First-principles data

Calculations on a Zn-on-C substitution in 3C-carborundum (charge +1, 3 unpaired electrons, no free-carrier scattering, 1e20 defects/cm³) with HSE06 (partly with r2SCAN force constants) + T-matrix and Boltzmann transport (remark: the same calculation in r2SCAN missed its lab check on dopants that give free carriers; the defect's scattering is probably a little low; leaves out scattering by the defect's spin or reorientation; may not be converged in the phonon mesh; from a small supercell, whose images affect the defect strongly) yield a reduction of the lattice thermal conductivity at 300 K of 61 % and an added thermal resistivity at 300 K of 2.8 m K/kW.